1. Ti2VSn (space group P4/mmm, No. 123): LDA (remark: doubtful: it includes the strain energy of another functional's geometry) E_f -0.24 eV per atom
2. Sc3GaO (space group P63/mmc, No. 194), (10-10)-oriented surface, slab thickness = 10.5 Å: r2SCAN electronic density of states near the Fermi level (within about 0.2 eV) 0.971 states/eV per atom
3. Co2N (dicobalt nitride) (space group Pnnm, No. 58), (100)-oriented surface, slab thickness = 4.2 Å: TASK net magnetization 1.34 μB/atom
4. ScMoNi6 (space group Pmm2, No. 25), Cr dopant on a Mo site, site fraction 1/4: r2SCAN electronic density of states near the Fermi level (within about 0.4 eV) 0.870 states/eV per atom, spin polarisation in the vicinity of the Fermi level 4.39 %, net spin magnetic moment per cell 3.574 μB, maximum atom-resolved spin moment 2.743 μB
5. Pd4Ni2Ge2Si (space group Amm2, No. 38), (010)-oriented surface, slab thickness = 5.4 Å: PBEsol surface formation energy 1.82 J/m^2
6. TiRhPdGa (space group I-4m2, No. 119), Sn dopant on a Ga site, site fraction 1/8: rMS-RPBEl electronic density of states near the Fermi level (within about 0.4 eV) 0.573 states/eV per atom
7. Sc4AgAl3 (space group Pmmm): r2SCAN a 3.398 Å, unit-cell edge length b 4.788 Å, lattice parameter c 9.597 Å
8. Mg3TiZn8 (space group P3m1, No. 156): optB88-vdW electronic density of states near the Fermi level (within about 0.4 eV) 0.534 states/eV per atom